Q: What does r²SCAN molecular dynamics give for the recoil ejection of SiF from the surface of Cl-capped Si(111) (one Cl per first-layer Si) functionalized with 7.8 F per nm² by displacement of Cl (COM kick to SiF along the outward normal, E_recoil = 7.584 eV, 3 Si-Si bonds to slab, group's Si at depth 1.61 Å from topmost atom, A_cell = 1.15 nm², T = 0 K, one run)?
A: The sphere-integrated magnetic moment on the SiF fragment after 118.43 fs is 0.22 μB.